Within PBE, PdCuTi$_4$ [P4/mmm] is found to have a formation enthalpy of 0.24 eV/atom.

SnReSe$_4$ [P2/m] was studied in rev-vdW-DF2, where its formation enthalpy equals -0.18 eV/atom.